Simulation summary

formula	system	method	remark	result
a-SiO₂ (4.1 F/nm²)	C atom (bonded to 2 H, C and P) of intact adsorbed BuPO3H2, θ = 0.69 nm⁻²	PBEsol ΔSCF on r2SCAN+rVV10 geometries	not checked against measurements; one small patch, and a learned potential made the glass; the surface is metastable, as it has a lower form	core-level C 1s binding-energy shift (relative to C bonded to 2 H, C and P in gaseous BuPO3H2) 0.83 eV
hydroxylated monoclinic HfO₂ (1̄11) facet with 2.3 terminal OH and 2.3 μ-OH groups per nm²	C atom (in C2H7N, which has no bond to the surface; bonded to 3 H and N; one of 2 alike) of reacted Hf(NMe2)4 (split into C6H18HfN3 (on Hf and O) and C2H7N (with H from the slab, with no bond to the surface)), θ = 0.76 nm⁻²	PBEsol ΔSCF on r2SCAN+rVV10 geometries	not checked against measurements; other products may be lower	C 1s core-level shift (CLS) vs. C bonded to 3 H and N in gas-phase TDMAH, averaged over 8 such atoms -0.18 eV